r²SCAN predicts that Cd6BeCoCr16S32 in Pmm2 has a formation energy per atom of -1.01 eV per atom.